Simulation summary

| compound | symmetry | functional | magnetic moment per atom [μB per atom] |
|---|---|---|---|
| La6Pd13Cd4 | Im-3m | DFT (r2SCAN) | 0.00 |
| Th₂AsN₂ | I4/mmm, No. 139 | DFT (PBE) | 0.00 |